Calculated properties

the gas-phase oxidative addition Ru(PhEt) + SiH2Cl2 → RuH(SiHCl2)(PhEt), PhEt: ethylbenzene by collision theory for hard spheres 5 Å across (remark: not checked against measurements; no saddle was found, and the real rate may be far lower; needs a change of spin, so may be far slower; may be far slower at low pressure) -> base-10 logarithm of an upper bound to the singlet-path bimolecular rate constant in cm³ molecule⁻¹ s⁻¹ at 100 °C in the high-pressure limit -9.6, base-10 logarithm of an upper bound to the singlet-path bimolecular rate constant in cm³ molecule⁻¹ s⁻¹ at 200 °C in the high-pressure limit -9.5, base-10 logarithm of an upper bound to the singlet-path bimolecular rate constant in cm³ molecule⁻¹ s⁻¹ at 300 °C in the high-pressure limit -9.5, base-10 logarithm of an upper bound to the singlet-path bimolecular rate constant in cm³ molecule⁻¹ s⁻¹ at 400 °C in the high-pressure limit -9.4
NbBr$_5$ + SiH$_2$ → Nb(SiH$_2$Br)Br$_4$ (insertion, gas phase) by collision theory for hard spheres 5 Å across (remark: not checked against measurements; no saddle was found, and the real rate may be far lower; may be far slower at low pressure) -> upper bound on log10 k$_{HPL}$ at 100 °C (k in cm³/molecule/s) -9.4, upper bound on log10 k$_{HPL}$ at 200 °C (k in cm³/molecule/s) -9.3, upper bound on log10 k$_{HPL}$ at 300 °C (k in cm³/molecule/s) -9.3, upper bound on log10 k$_{HPL}$ at 400 °C (k in cm³/molecule/s) -9.3
ligand redistribution TiBr$_4$(g) + AlI$_3$(g) → TiBr$_3$I(g) + AlBrI$_2$(g) by collision-limit rate theory on r2SCAN-D4//ωB97X-D3(BJ) (remark: not checked against measurements; no saddle was found, and the real rate may be far lower) -> upper bound on log10 k$_{HPL}$ at 100 °C (k in cm³/molecule/s) -9.8, upper bound on log10 k$_{HPL}$ at 200 °C (k in cm³/molecule/s) -9.8, upper bound on log10 k$_{HPL}$ at 300 °C (k in cm³/molecule/s) -9.8, upper bound on log10 k$_{HPL}$ at 400 °C (k in cm³/molecule/s) -9.7
reaction ScBr$_3$(g) + SiH$_2$Cl$_2$(g) → Sc(SiHCl$_2$)Br$_2$(g) + HBr(g) by collision-limit rate theory on ωB97M-V//ωB97X-D3(BJ) (remark: not checked against measurements; no saddle was found, and the real rate may be far lower) -> upper bound on log10 k$_{HPL}$ at 100 °C (k in cm³/molecule/s) -30.9, upper bound on log10 k$_{HPL}$ at 200 °C (k in cm³/molecule/s) -26.4, upper bound on log10 k$_{HPL}$ at 300 °C (k in cm³/molecule/s) -23.5, upper bound on log10 k$_{HPL}$ at 400 °C (k in cm³/molecule/s) -21.4
ligand redistribution TiCl$_4$(g) + AlH$_3$(g) → TiHCl$_3$(g) + AlH$_2$Cl(g) by collision-limit rate theory on r2SCAN-D4//ωB97X-D3(BJ) (remark: not checked against measurements; no saddle was found, and the real rate may be far lower) -> upper bound on log10 k$_{HPL}$ at 100 °C (k in cm³/molecule/s) -10.6, upper bound on log10 k$_{HPL}$ at 200 °C (k in cm³/molecule/s) -10.1, upper bound on log10 k$_{HPL}$ at 300 °C (k in cm³/molecule/s) -9.7, upper bound on log10 k$_{HPL}$ at 400 °C (k in cm³/molecule/s) -9.5
MoOCl$_4$ + SiF$_2$ → MoO(SiClF$_2$)Cl$_3$ (insertion, gas phase) by collision theory for hard spheres 5 Å across (remark: not checked against measurements; no saddle was found, and the real rate may be far lower; may be far slower at low pressure) -> upper bound on log10 k$_{HPL}$ at 100 °C (k in cm³/molecule/s) -9.5, upper bound on log10 k$_{HPL}$ at 200 °C (k in cm³/molecule/s) -9.5, upper bound on log10 k$_{HPL}$ at 300 °C (k in cm³/molecule/s) -9.4, upper bound on log10 k$_{HPL}$ at 400 °C (k in cm³/molecule/s) -9.4
ligand redistribution ScBr$_3$(g) + Al(CH$_3$)$_2$Cl(g) → ScBr$_2$Cl(g) + Al(CH$_3$)$_2$Br(g) by collision-limit rate theory on r2SCAN-D4//ωB97X-D3(BJ) (remark: not checked against measurements; no saddle was found, and the real rate may be far lower; the pair may be trapped as a complex) -> upper bound on log10 k$_{HPL}$ at 100 °C (k in cm³/molecule/s) -9.8, upper bound on log10 k$_{HPL}$ at 200 °C (k in cm³/molecule/s) -9.7, upper bound on log10 k$_{HPL}$ at 300 °C (k in cm³/molecule/s) -9.7, upper bound on log10 k$_{HPL}$ at 400 °C (k in cm³/molecule/s) -9.6
gas-phase reaction Al(CH3CH(CH3)O)(CH3)2 + Si(OH)(NH2)3 → Al(OSi(NH2)3)(CH3)2 + CH3CH(CH3)OH, second reactant: a molecular model of a silanol on nitride; surface modeled: silicon nitride by collision theory for hard spheres 5 Å across (remark: not checked against measurements; no saddle was found, and the real rate may be far lower) -> upper bound on log10 k$_{HPL}$ at 100 °C (k in cm³/molecule/s) -9.5, upper bound on log10 k$_{HPL}$ at 200 °C (k in cm³/molecule/s) -9.5, upper bound on log10 k$_{HPL}$ at 300 °C (k in cm³/molecule/s) -9.4, upper bound on log10 k$_{HPL}$ at 400 °C (k in cm³/molecule/s) -9.4
ligand redistribution Al(CH$_3$)$_2$Cl(g) + Zn(C$_2$H$_5$)$_2$(g) → Al(C$_2$H$_5$)(CH$_3$)$_2$(g) + Zn(C$_2$H$_5$)Cl(g) by collision-limit rate theory on PW6B95-D3(BJ)//ωB97X-D3(BJ) (remark: not checked against measurements; no saddle was found, and the real rate may be far lower) -> upper bound on log10 k$_{HPL}$ at 100 °C (k in cm³/molecule/s) -11.0, upper bound on log10 k$_{HPL}$ at 200 °C (k in cm³/molecule/s) -10.7, upper bound on log10 k$_{HPL}$ at 300 °C (k in cm³/molecule/s) -10.4, upper bound on log10 k$_{HPL}$ at 400 °C (k in cm³/molecule/s) -10.3
the gas-phase ligand exchange ScCl3 + SiH(CH3)3 → ScHCl2 + SiCl(CH3)3 by collision-limit rate theory on ωB97M-V//ωB97X-D3(BJ) (remark: not checked against measurements; no saddle was found, and the real rate may be far lower) -> upper bound on log10 k$_{HPL}$ at 100 °C (k in cm³/molecule/s) -22.7, upper bound on log10 k$_{HPL}$ at 200 °C (k in cm³/molecule/s) -19.7, upper bound on log10 k$_{HPL}$ at 300 °C (k in cm³/molecule/s) -17.7, upper bound on log10 k$_{HPL}$ at 400 °C (k in cm³/molecule/s) -16.3
gas-phase abstraction Ni(dmap)2 + OH → Ni(CH3N(CH3)CH2C(CH3)O)(dmap) + H2O, dmap: 1-dimethylamino-2-propoxide by collision theory for hard spheres 5 Å across (remark: not checked against measurements; no saddle was found, and the real rate may be far lower) -> upper bound on log10 k$_{HPL}$ at 100 °C (k in cm³/molecule/s) -9.3, upper bound on log10 k$_{HPL}$ at 200 °C (k in cm³/molecule/s) -9.2, upper bound on log10 k$_{HPL}$ at 300 °C (k in cm³/molecule/s) -9.2, upper bound on log10 k$_{HPL}$ at 400 °C (k in cm³/molecule/s) -9.1
homogeneous gas reaction in which WO2Cl2 and BH3 swap ligands to yield WH(O)2Cl and BH2Cl by collision-limit rate theory on r2SCAN-D4//ωB97X-D3(BJ) (remark: not checked against measurements; no saddle was found, and the real rate may be far lower) -> upper bound on log10 k$_{HPL}$ at 100 °C (k in cm³/molecule/s) -13.2, upper bound on log10 k$_{HPL}$ at 200 °C (k in cm³/molecule/s) -12.1, upper bound on log10 k$_{HPL}$ at 300 °C (k in cm³/molecule/s) -11.4, upper bound on log10 k$_{HPL}$ at 400 °C (k in cm³/molecule/s) -10.9
InCl$_3$ + SiF$_2$ → In(SiClF$_2$)Cl$_2$ (insertion, gas phase) by collision theory for hard spheres 5 Å across (remark: not checked against measurements; no saddle was found, and the real rate may be far lower; may be far slower at low pressure) -> upper bound on log10 k$_{HPL}$ at 100 °C (k in cm³/molecule/s) -9.5, upper bound on log10 k$_{HPL}$ at 200 °C (k in cm³/molecule/s) -9.5, upper bound on log10 k$_{HPL}$ at 300 °C (k in cm³/molecule/s) -9.4, upper bound on log10 k$_{HPL}$ at 400 °C (k in cm³/molecule/s) -9.4
the gas-phase insertion AlCl3 + SiCl2 → Al(SiCl3)Cl2 by collision-limit rate theory on PW6B95-D3(BJ)//ωB97X-D3(BJ) (remark: the same calculation in ωB97M-V missed its lab check on rates; no saddle was found, and the real rate may be far lower; may be far slower at low pressure) -> upper bound on log10 k$_{HPL}$ at 100 °C (k in cm³/molecule/s) -9.5, upper bound on log10 k$_{HPL}$ at 200 °C (k in cm³/molecule/s) -9.5, upper bound on log10 k$_{HPL}$ at 300 °C (k in cm³/molecule/s) -9.4, upper bound on log10 k$_{HPL}$ at 400 °C (k in cm³/molecule/s) -9.4
ligand redistribution CoCl$_2$(g) + BH$_3$(g) → CoHCl(g) + BH$_2$Cl(g) by collision-limit rate theory on r2SCAN-D4//ωB97X-D3(BJ) (remark: not checked against measurements; no saddle was found, and the real rate may be far lower) -> upper bound on log10 k$_{HPL}$ at 100 °C (k in cm³/molecule/s) -17.3, upper bound on log10 k$_{HPL}$ at 200 °C (k in cm³/molecule/s) -15.3, upper bound on log10 k$_{HPL}$ at 300 °C (k in cm³/molecule/s) -14.0, upper bound on log10 k$_{HPL}$ at 400 °C (k in cm³/molecule/s) -13.0
oxidative addition W(CO)$_5$(g) + HI(g) → WHI(CO)$_5$(g) by collision theory for hard spheres 5 Å across (remark: not checked against measurements; no saddle was found, and the real rate may be far lower; may be far slower at low pressure) -> upper bound on log10 k$_{HPL}$ at 100 °C (k in cm³/molecule/s) -9.6, upper bound on log10 k$_{HPL}$ at 200 °C (k in cm³/molecule/s) -9.6, upper bound on log10 k$_{HPL}$ at 300 °C (k in cm³/molecule/s) -9.5, upper bound on log10 k$_{HPL}$ at 400 °C (k in cm³/molecule/s) -9.5